[ωB97X-D3(BJ)] gaseous AlMe(tBu)⁻, singlet, anion of: (tert-butyl)(methyl)aluminium: Hirshfeld charge on Al = -0.16 e, q_Hirshfeld(CH₃) = -0.37 e, total Hirshfeld charge of the C(CH₃)₃ moiety = -0.47 e
[r2SCAN ΔSCF] amorphous InGaZnO4 with a low mass density of 4.75 g cm⁻³, O atom (neighbours Ga at 1.88 Å (which has 4 O), In at 2.03 Å (5 O), In at 2.11 Å (3 O); 3.15 Å from the defect) at an O vacancy (charge 0; the missing O was bonded to 1 In and 2 Ga; nearest metals In at 1.6 Å, Ga at 1.6 Å, Ga at 2.5 Å, Ga at 3.3 Å and Ga at 3.6 Å) (remark: not checked against measurements; a learned potential made the glass; includes a lasting rearrangement of the glass): ΔEB(O 1s) with respect to the pristine-film O average = -0.36 eV
[HSE06 + a hydrogenic model with r2SCAN's band mass] alpha-tin monoxide (space group P4/nmm), H_O defect (remark: an unsure finite-size correction; this method missed its lab check): trap level Et − Ev (1+/0) = 0.33 eV, trap depth Ec − Et (1+/0) = 0.01 eV
[PBEsol ΔSCF on r2SCAN geometries] monoclinic hafnium oxide (space group P2_1/c), nearest-neighbor In_Hf–V_O pair, charge -1, on the O site with 3 Hf at 2.04 to 2.14 Å, atom: Hf with 6 O at 2.00 to 2.23 Å, 2.2 Å from the defect (remark: such values missed their lab check, which had only other elements; the frozen core may make Hf's shifts 10 to 20% too large): ΔBE(Hf 4f) vs. defect-free bulk = -0.42 eV